compound & theory & remark & result \\
\hline
a-Mg0.36Al0.35Hf0.29O1.465 & r2SCAN & a learned potential made the glass & static dielectric constant 12.6 \\
a-SiSrAlOxNy (Si:Sr:Al = 51:30:19, O:N = 81:19) & r2SCAN with HSE06's shift & a learned potential made the glass & calculated Tauc optical gap 5.06 eV; refractive index at 633 nm 1.686 \\
a-Al0.57Zr0.22Si0.21O1.715 & r2SCAN & a learned potential made the glass & static dielectric constant 10.1 \\
a-In0.57Zn0.29Al0.14O1.355 & r2SCAN+rVV10 & a learned potential made the glass & mass density ρ_m 6.155 g cm⁻³; E 109 GPa; average cation CN 5.11; mean nearest-neighbour bond distance 2.076 Å; ΔE_f -1.93 eV atom⁻¹ \\
Co0.41Fe0.28W0.11B0.2 metallic glass & r2SCAN & a learned potential made the glass & mass density ρ_m 9.756 g cm⁻³; average atomic coordination 12.2; mean nearest-neighbour bond distance 2.467 Å; ΔE_f 0.0710 eV atom⁻¹ \\
a-Ge0.4As0.22Se0.38 & r2SCAN+rVV10 & a learned potential made the glass & mass density ρ_m 4.811 g cm⁻³; E 33.6 GPa; average atomic coordination 3.03; mean nearest-neighbour bond distance 2.464 Å; ΔE_f -0.0620 eV atom⁻¹ \\
amorphous Ge33In18Te49 & r2SCAN with HSE06's shift & a learned potential made the glass; this method failed a lab check: Tauc gap, between like materials & calculated Tauc optical gap 0.518 eV \\
a-La0.39Al0.33Ti0.19Y0.09O1.595 & r2SCAN+rVV10 & a learned potential made the glass & mass density ρ_m 4.905 g cm⁻³; E 94.3 GPa; average cation CN 5.80; mean nearest-neighbour bond distance 2.202 Å; ΔE_f -3.54 eV atom⁻¹ \\